Calculated properties

Ag2 Cu2 Y1 Zn2 (Imm2)
functional: AM05
remark: doubtful: it includes the strain energy of another functional's geometry
ΔE_mix vs. I4/mmm YCu4Zn2 and I4/mmm YAg4Zn2: 25.28 meV per atom